{"formula": "AlGaSSe2", "sg": "Imm2", "case": "1 + 1 superlattice", "xc": "r2SCAN+rVV10", "threshold energy for strong absorption (10 per micrometer) [eV]": 3.759, "spectral reflectance at 589 nm [%]": 17.84, "RI at 589 nm": 2.463, "k (589 nm)": 0.000, "RI at 193 nm": 2.358, "k (193 nm)": 1.822}
{"formula": "Al2SSe2", "sg": "I41md, tetragonal", "xc": "HSE06 hybrid DFT", "threshold energy for strong absorption (10 per micrometer) [eV]": 4.981, "spectral reflectance at 589 nm [%]": 13.81, "RI at 589 nm": 2.183, "k (589 nm)": 0.000, "RI at 193 nm": 2.794, "k (193 nm)": 1.677}
{"formula": "scheelite-type zirconium silicate", "xc": "r2SCAN meta-GGA", "threshold energy for strong absorption (10 per micrometer) [eV]": 4.930, "spectral reflectance at 589 nm [%]": 12.23, "RI at 589 nm": 2.075, "k (589 nm)": 0.000, "RI at 193 nm": 2.618, "k (193 nm)": 0.525, "experiment": "ZrSiO4 (zircon, I41/amd): refractive index 1.92 (visible light)"}
{"formula": "TiGeO4", "sg": "Cmmm, orthorhombic", "case": "superlattice period 1 + 1", "xc": "TASK", "threshold energy for strong absorption (10 per micrometer) [eV]": 4.065, "spectral reflectance at 589 nm [%]": 14.96, "RI at 589 nm": 2.261, "k (589 nm)": 0.000, "RI at 193 nm": 2.133, "k (193 nm)": 0.729}
{"formula": "TlAgS (thallium silver sulfide)", "sg": "P4/nmm, tetragonal", "xc": "M06-2X", "threshold energy for strong absorption (10 per micrometer) [eV]": 3.970, "spectral reflectance at 589 nm [%]": 20.64, "RI at 589 nm": 2.665, "k (589 nm)": 0.000, "RI at 193 nm": 2.675, "k (193 nm)": 1.555}
{"formula": "Pb3SnSeSTe2", "sg": "Pm", "case": "2 + 2 superlattice", "xc": "HSE06 hybrid DFT", "remark": "doubtful: the cells may differ in a second way, such as a distortion that only some of them made, so their differences needn't come from the stated change", "threshold energy for strong absorption (10 per micrometer) [eV]": 1.502, "spectral reflectance at 589 nm [%]": 53.91, "RI at 589 nm": 5.852, "k (589 nm)": 1.959}
{"formula": "Ga4Se4TeS", "sg": "Pmm2, orthorhombic", "case": "superlattice period 2 + 2", "xc": "B3LYP", "threshold energy for strong absorption (10 per micrometer) [eV]": 3.666, "spectral reflectance at 589 nm [%]": 18.62, "RI at 589 nm": 2.518, "k (589 nm)": 0.000, "RI at 193 nm": 2.601, "k (193 nm)": 1.922}
{"formula": "lead diselenide", "sg": "Pnnm, orthorhombic", "xc": "rSCAN", "threshold energy for strong absorption (10 per micrometer) [eV]": 0.992, "spectral reflectance at 589 nm [%]": 31.47, "RI at 589 nm": 3.303, "k (589 nm)": 0.874, "RI at 193 nm": 1.395, "k (193 nm)": 2.145}
{"formula": "La2S3", "sg": "P21/m", "xc": "HLE17", "threshold energy for strong absorption (10 per micrometer) [eV]": 1.772, "spectral reflectance at 589 nm [%]": 29.32, "RI at 589 nm": 3.074, "k (589 nm)": 0.895, "RI at 193 nm": 2.500, "k (193 nm)": 1.638, "experiment": "La2S3 (phase not stated): refractive index 2.85 (at 589 nm)"}
{"formula": "NaLiSc2S4", "sg": "P3m1", "case": "3 + 3 superlattice", "xc": "r2SCAN meta-GGA", "threshold energy for strong absorption (10 per micrometer) [eV]": 2.866, "spectral reflectance at 589 nm [%]": 22.41, "RI at 589 nm": 2.798, "k (589 nm)": 0.000, "RI at 193 nm": 1.812, "k (193 nm)": 1.685}
{"formula": "AlGaTe3 (aluminum gallium telluride)", "sg": "Imm2, orthorhombic", "case": "superlattice period 1 + 1", "xc": "r2SCAN meta-GGA", "threshold energy for strong absorption (10 per micrometer) [eV]": 2.737, "spectral reflectance at 589 nm [%]": 25.59, "RI at 589 nm": 3.041, "k (589 nm)": 0.132, "RI at 193 nm": 1.658, "k (193 nm)": 2.202}
{"formula": "SnSiO4", "sg": "I41/a, tetragonal", "xc": "DFT (PBEsol)", "threshold energy for strong absorption (10 per micrometer) [eV]": 3.702, "spectral reflectance at 589 nm [%]": 15.15, "RI at 589 nm": 2.274, "k (589 nm)": 0.026, "RI at 193 nm": 2.156, "k (193 nm)": 0.497}
{"formula": "Cu2GeSSe2", "sg": "Cmc21", "xc": "HSE06 hybrid DFT", "threshold energy for strong absorption (10 per micrometer) [eV]": 1.663, "spectral reflectance at 589 nm [%]": 30.04, "RI at 589 nm": 3.000, "k (589 nm)": 1.073, "RI at 193 nm": 2.135, "k (193 nm)": 1.352}
{"formula": "LiBS2", "sg": "I-42d", "xc": "r2SCAN meta-GGA", "threshold energy for strong absorption (10 per micrometer) [eV]": 4.876, "spectral reflectance at 589 nm [%]": 17.44, "RI at 589 nm": 2.434, "k (589 nm)": 0.000, "RI at 193 nm": 3.199, "k (193 nm)": 1.721}
{"formula": "TlAgSe (thallium silver selenide)", "sg": "P4/nmm, tetragonal", "xc": "WC", "threshold energy for strong absorption (10 per micrometer) [eV]": 0.903, "spectral reflectance at 589 nm [%]": 42.20, "RI at 589 nm": 3.922, "k (589 nm)": 1.708, "RI at 193 nm": 1.181, "k (193 nm)": 2.021}
{"formula": "ScGaN2", "sg": "Pmc21", "xc": "r2SCAN meta-GGA", "threshold energy for strong absorption (10 per micrometer) [eV]": 4.052, "spectral reflectance at 589 nm [%]": 19.35, "RI at 589 nm": 2.571, "k (589 nm)": 0.000, "RI at 193 nm": 2.279, "k (193 nm)": 2.074}
{"formula": "CaBiSbO4", "sg": "C2/m, monoclinic", "case": "superlattice period 2 + 2", "xc": "DFT (PBEsol)", "threshold energy for strong absorption (10 per micrometer) [eV]": 3.247, "spectral reflectance at 589 nm [%]": 19.63, "RI at 589 nm": 2.591, "k (589 nm)": 0.030, "RI at 193 nm": 2.076, "k (193 nm)": 1.634}
{"formula": "PbSeS", "sg": "P2/m, monoclinic", "case": "superlattice period 1 + 1", "xc": "HSE06 hybrid DFT", "threshold energy for strong absorption (10 per micrometer) [eV]": 1.662, "spectral reflectance at 589 nm [%]": 25.32, "RI at 589 nm": 2.903, "k (589 nm)": 0.562, "RI at 193 nm": 1.584, "k (193 nm)": 1.878}
{"formula": "SrPbH2O2ClBr", "sg": "P3m1, trigonal", "case": "superlattice period 2 + 2", "xc": "DD-RSH-CAM", "threshold energy for strong absorption (10 per micrometer) [eV]": 5.899, "spectral reflectance at 589 nm [%]": 8.483, "RI at 589 nm": 1.822, "k (589 nm)": 0.000, "RI at 193 nm": 2.616, "k (193 nm)": 0.897}
{"formula": "YZnAsO", "sg": "P4/nmm, tetragonal", "xc": "HSE06 hybrid DFT", "threshold energy for strong absorption (10 per micrometer) [eV]": 2.918, "spectral reflectance at 589 nm [%]": 29.31, "RI at 589 nm": 3.361, "k (589 nm)": 0.003, "RI at 193 nm": 1.218, "k (193 nm)": 2.096}
{"formula": "Zr2HfGeO8", "sg": "I-4, tetragonal", "case": "superlattice period 1 + 1", "xc": "LAK", "threshold energy for strong absorption (10 per micrometer) [eV]": 5.150, "spectral reflectance at 589 nm [%]": 13.47, "RI at 589 nm": 2.160, "k (589 nm)": 0.000, "RI at 193 nm": 2.712, "k (193 nm)": 0.865}
{"formula": "tin diselenide", "sg": "I-42d, tetragonal", "xc": "PBEsol+D3(BJ)", "remark": "doubtful: it relaxed to a cell whose proportions differ from the given one's by over 8%", "threshold energy for strong absorption (10 per micrometer) [eV]": 1.569, "spectral reflectance at 589 nm [%]": 37.37, "RI at 589 nm": 3.248, "k (589 nm)": 1.642, "RI at 193 nm": 1.436, "k (193 nm)": 2.174, "experiment": "SnSe2 (P-3m1): refractive index 2.88 (along c)"}
{"formula": "InGaPSb", "sg": "P2221", "xc": "HLE16", "threshold energy for strong absorption (10 per micrometer) [eV]": 1.605, "spectral reflectance at 589 nm [%]": 33.13, "RI at 589 nm": 3.363, "k (589 nm)": 1.040, "RI at 193 nm": 1.175, "k (193 nm)": 2.265}
{"formula": "chalcopyrite copper gallium sulfide", "sg": "I-42d, tetragonal", "xc": "HSE06 hybrid DFT", "threshold energy for strong absorption (10 per micrometer) [eV]": 3.491, "spectral reflectance at 589 nm [%]": 20.02, "RI at 589 nm": 2.620, "k (589 nm)": 0.003, "RI at 193 nm": 2.632, "k (193 nm)": 1.024, "experiment": "refractive index 2.67 (chalcopyrite)"}